the reaction Ru(dmpd)2* + O* → Ru(dmpd)* + CH3C(CH2)CHC(CH3)CH2O* on Ru(0001), dmpd: 2,4-dimethylpentadienyl
functional: harmonic transition-state theory on rev-vdW-DF2
remark: this method missed its lab check on barriers; only an estimate, as no saddle converged
log10 of the forward rate constant in s⁻¹ (200 °C, per site at unit coverages): 5.5
log10 of the forward rate constant in s⁻¹ (300 °C, per site at unit coverages): 7.1
log10 of the forward rate constant in s⁻¹ (400 °C, per site at unit coverages): 8.2
log10 of the backward rate constant in s⁻¹ (300 °C, per site at unit coverages): -12.3